DFT results

According to r2SCAN, wolframite-type ScNbO4 (P2/c) (+2% uniaxial strain along [001]) has a largest O–ligand distance in the first coordination shell of 2.184 angstrom and an average transverse strain of -0.595 %.

At the r2SCAN level, Ba2SrCu3O6 (C2/m) ((100) in-plane biaxial strain of +2.4%) shows a largest O–ligand distance in the first coordination shell of 2.011 angstrom and a (100) out-of-plane strain of -1.679 %.

At the r2SCAN level, Ba2LaTaO6 (C2/m) ((001) in-plane biaxial strain of -1%) shows a largest O–ligand distance in the first coordination shell of 2.002 angstrom and a (001) out-of-plane strain of 1.020 %.

At the r2SCAN level, lead titanium oxide (P21/m) ((100) in-plane biaxial strain of +1.5%) shows a largest O–ligand distance in the first coordination shell of 2.000 angstrom and a (100) out-of-plane strain of -1.231 %.

At the HSE06 level, MgBi4O8 (P-1) ((001) in-plane biaxial strain of +2%) shows a largest O–ligand distance in the first coordination shell of 2.391 angstrom and a (001) out-of-plane strain of -1.324 %.

At the r2SCAN level, La6Te4SO (C2/m) (pressure: 2 GPa) shows a largest O–ligand distance in the first coordination shell of 2.733 angstrom and a volumetric change of -2.825 %.

According to r2SCAN, Ca2V2O7 (P-1) (+1% biaxial strain in the (001) plane) has a largest O–ligand distance in the first coordination shell of 1.857 angstrom and a (001) out-of-plane strain of -0.681 %.

At the HSE06+D3 level, nitrogen(IV) oxide (P-1) (pressure: 8 GPa) shows a largest O–ligand distance in the first coordination shell of 1.186 angstrom and a volumetric change of -26.32 %.

According to r2SCAN, zirconium oxide (Pca21) ((010) in-plane biaxial strain of +1%) has a largest O–ligand distance in the first coordination shell of 2.309 angstrom and a (010) out-of-plane strain of -0.661 %.

At the PBEsol level, gadolinium disilicate (C2/m) (pressure: 20 GPa) shows a largest O–ligand distance in the first coordination shell of 1.657 angstrom and a volumetric change of -15.40 %.

According to HSE06, yttrium orthoniobate (P2/c) (-2.4% strain applied along the [100] axis) has a largest O–ligand distance in the first coordination shell of 1.947 angstrom and an average transverse strain of 0.778 %.

At the r2SCAN level, MgZn3O4 (Cmmm) (-3.6% uniaxial strain along [100]) shows a largest O–ligand distance in the first coordination shell of 2.211 angstrom and an average transverse strain of 1.109 %.

At the PBEsol level, PbBiVO5 (P-1) (at 7.5 GPa) shows a largest O–ligand distance in the first coordination shell of 2.149 angstrom and a volumetric change of -13.93 %.

According to HSE06, calcium monoaluminate (P21/m) ((001) in-plane biaxial strain of -1.6%) has a largest O–ligand distance in the first coordination shell of 1.984 angstrom and a (001) out-of-plane strain of 0.805 %.

According to HSE06, Sr2Bi2O7 (Imma) (-0.8% strain applied along the [001] axis) has a largest O–ligand distance in the first coordination shell of 2.131 angstrom and an average transverse strain of 0.198 %.

According to r2SCAN+D3(BJ), ordered Cd0.25Hg0.75O (Pm) ((010) in-plane biaxial strain of -1%) has a largest O–ligand distance in the first coordination shell of 2.153 angstrom and a (010) out-of-plane strain of 1.288 %.